Task: estimate the DFT-r2SCAN result for orthorhombic CoNiGeSi [Pmm2] (remark: doubtful: the average over energy may be far from the value at the Fermi level itself, and can even change the other way).
Answer: density of states within about 0.2 eV of the Fermi level 0.497 states/eV per atom

Q: What does DFT-PBEsol give for tetragonal MnCo7 [P4/mmm] (+1.2% biaxial strain in the (001) plane)?
A: The density of states within about 0.2 eV of the Fermi level is 1.464 states/eV per atom, the spin polarisation near the Fermi level is -23.23 %, the largest spin moment on one atom is 1.720 μB, the energy relative to the unstrained cell is 2.629 meV/atom and the mean in-plane stress, positive in tension is 3.547 GPa.

Q: What does AM05 give for tetragonal Fe2Co3Pt3 [P-4m2]?
A: The density of states within about 0.2 eV of the Fermi level is 0.875 states/eV per atom, the spin polarisation near the Fermi level is -42.60 % and the largest spin moment on one atom is 2.918 μB.

Q: What does DFT (LDA) give for monoclinic HfZrSiGe [Pm] (-2% biaxial strain in the (001) plane)?
A: The density of states within about 0.2 eV of the Fermi level is 0.308 states/eV per atom.

Task: estimate the DFT-PBEsol result for rhombohedral CoGe (cobalt monogermanide) [R-3m] (+0.5% biaxial strain in the (11-20) plane).
Answer: density of states within about 0.2 eV of the Fermi level 0.824 states/eV per atom, mean Fermi velocity 3.478 10⁵ m/s, spin polarisation near the Fermi level -19.55 %, largest spin moment on one atom 0.275 μB, energy relative to the unstrained cell 0.472 meV/atom and mean in-plane stress, positive in tension 1.393 GPa

Q: What does DFT-PBEsol give for hexagonal Nb4VN5 [P-6m2] (-2% biaxial strain in the (0001) plane)?
A: The density of states within about 0.2 eV of the Fermi level is 0.123 states/eV per atom, the energy relative to the unstrained cell is 20.65 meV/atom and the mean in-plane stress, positive in tension is -16.38 GPa.

Task: estimate the PBEsol+SOC result for CaNbO3 [Pm-3m] (at 20 GPa).
Answer: density of states within about 0.2 eV of the Fermi level 0.212 states/eV per atom

Task: estimate the DFT-PBEsol result for a sheet of MoReS4 (remark: doubtful: the average over energy may be far from the value at the Fermi level itself, and can even change the other way).
Answer: density of states within about 0.2 eV of the Fermi level 0.538 states/eV per atom